1. clean α-Al2O3(0001), reaction Al* + Hdmae(g) → Al(dmae)* + H* (on O) (dmae = 2-dimethylaminoethoxide) at a top Al atom (originally bonded to 3 O), 1.37 nm² surface cell: RPBE//r²SCAN+rVV10 (remark: not checked against measurements) ligand-uptake reaction energy -2.07 eV
2. Ta(NtBu)(NEt2)3 adsorbed on hydroxylated bixbyite Y2O3(111), with 3.1 bridging OH per nm², not dissociated, surface concentration 0.52E14 cm-2: rev-vdW-DF2//r²SCAN+rVV10 (remark: not checked against measurements) electronic adsorption energy ΔE_ads, exothermic negative -1.18 eV
3. removal of one hydrogen atom from an isolated CHClBr molecule to leave CClBr: ωB97M-V//ωB97X-D3(BJ) (remark: not checked against measurements) BDE at 0 K 3.67 eV
4. F⁺ + CHFCFCF2 + 2e⁻ channel in electron ionization of gaseous CF3CF=CHF, parent molecule: (Z)-1,2,3,3,3-pentafluoropropene: ωB97M-V//ωB97X-D3(BJ) thermochemical onset at 0 K 22.47 eV
5. interstitial F in amorphous InGaZnO4 (cooling rate of 3 × 10¹² K/s), at a site where it rests at charge -1 as a fluoride ion, with F bonded to Zn at 2.09 Å, Ga at 2.13 Å, In at 2.32 Å, Fermi level at the conduction band minimum, against ½F2: HSE06 (remark: a learned potential made the glass; not checked against measurements; one site in one model) formation energy in charge state -1 -2.98 eV
6. an adlayer of atomic C on Si-terminated NiSi2(111), 1.15 nm² cell: rev-vdW-DF2 surface work function at 0.9 adsorbates/nm² 4.90 eV, mean atoms-in-molecules (Bader) net charge per adsorbate at 0.9 per square nanometre -1.91 e
7. MgZn2-type Na2Ba, after r2SCAN structural relaxation: r²SCAN + Boltzmann transport with a constant relaxation time (remark: this method missed its lab check on Hall coefficients for a constant mean free path; a lower, magnetic state may exist) ordinary Hall coefficient R0 at 295 K in a weak field parallel to a (negative for electron-like carriers) -7.61 ×10⁻¹⁰ m³/C, low-field ordinary Hall coefficient RH at 295 K for B ∥ c -5.11 ×10⁻¹⁰ m³/C, ordinary ⟨RH⟩ (295 K, B → 0, orientation average) -6.77 ×10⁻¹⁰ m³/C
8. Cl-terminated Si(001)-2×1 (except at the reaction site), reaction SiH3Cl(g) → SiH3* + Cl* (dissociative adsorption) at the two atoms of one dimer (bare Si and bare Si), 2.36 nm² supercell: rev-vdW-DF2//r²SCAN+rVV10 (remark: not checked against measurements) ΔE_ads of the pre-reaction complex (negative when bound) -0.72 eV, product energy relative to the isolated reactants -2.26 eV